We ran r2SCAN+rVV10 on phenol adsorbed on bare Ru(0001) (non-dissociative adsorption, θ = 0.99 nm⁻²) and found that its Bader charge on the adsorbate (net, positive for electron loss) is -0.35 e and its change in surface work function due to the adsorbate is -1.18 eV.